RPBE//rev-vdW-DF2 predicts that the reaction MoO(OH)I2* → MoO2I2* + H* on Mo(111) (remark: the barrier may be far too high, as the path may not begin at the reactant's lowest pose) has an activation barrier from the adsorbed reactant of 1.71 eV.

optB88-vdW//rev-vdW-DF2 gives the reaction Ru(C2H5)Cp(CO)2* → Ru(C2H5)Cp(CO)* + CO* on Ru(0001) precovered with 3.1 C2H5 per nm² (1.59 nm² cell) (remark: the same calculation in rev-vdW-DF2 missed its lab check on clean surfaces' barriers; the barrier may be too high, as the path starts above the reactants' lowest state) an activation barrier from the adsorbed reactant of 0.40 eV, an energy of the transition state relative to the gas-phase reactant of -2.35 eV and an energy of the transition state less that on the clean surface, both relative to the gas of 0.24 eV.